First-principles data

Ga7Te10 (space group R32)
functional: r2SCAN+rVV10
ab-plane effective electron mass: 1.8 m₀
electron effective mass m_e* along the c direction: 0.58 m₀

C₈H₁₅ClN₄O₃ (space group P-1)
functional: r2SCAN+rVV10
m_e* at 8° from c: 3.2 m₀
electron effective mass at 5° from the a axis: 10 m₀

Rb6AsP (space group P-6m2)
functional: r2SCAN+rVV10
ab-plane effective electron mass: 0.19 m₀
electron effective mass m_e* along the c direction: 0.12 m₀

SrYb₂O₄ (space group Pnma)
functional: r²SCAN
effective electron mass in the b direction: 16 m₀
electron effective mass along the a axis: 37 m₀

CdNiSnO4 (space group Imma)
functional: r2SCAN+U
electron effective mass m_e* along the c direction: 0.26 m₀
effective electron mass in the b direction: 0.26 m₀
electron effective mass along the a axis: 0.27 m₀

Cs3AlAs2 (space group P21/c)
functional: r2SCAN+rVV10
effective electron mass in the b direction: 0.28 m₀
effective electron mass at 5° to the ab-plane normal: 0.30 m₀
electron effective mass at 5° from the a axis: 0.41 m₀

CaScIO₆ (space group P-31c)
functional: r²SCAN
ab-plane effective electron mass: 0.77 m₀
electron effective mass m_e* along the c direction: 1.7 m₀

Ca₃TaAs₃O (space group Pnma)
functional: r²SCAN
effective electron mass in the b direction: 0.63 m₀
electron effective mass along the a axis: 0.79 m₀
electron effective mass m_e* along the c direction: 1.1 m₀